Compound & Case & Functional & Remark & Result \\
\hline
amorphous In-Zn oxide (In:Zn = 1:1) & defect-free & LAK on r2SCAN geometries & such values missed their lab check; a learned potential made the glass & maximum mean magnitude of the ⁶⁷Zn nuclear quadrupole coupling constant C_Q over 7 quenched samples 23.0 MHz; 1σ inter-sample scatter of the mean ⁶⁷Zn NQCC magnitude, C_Q, over 7 quenched models 1.4 MHz \\
Ga-Zn-O in the amorphous phase (Ga:Zn at. ratio 1:1) & 36 Zn atoms, defect-free, quenched sample 3 & LAK on r2SCAN geometries & such values missed their lab check; a learned potential made the glass & absolute zinc-67 quadrupolar coupling C_Q averaged over all zinc atoms 23.4 MHz; site-averaged magnitude of the ⁶⁷Zn NMR quadrupolar coupling C_Q (31 sites with 4 O in the first coordination shell) 22.6 MHz; site-averaged magnitude of the ⁶⁷Zn NMR quadrupolar coupling C_Q (3 sites with 5 O in the first coordination shell) 12.6 MHz \\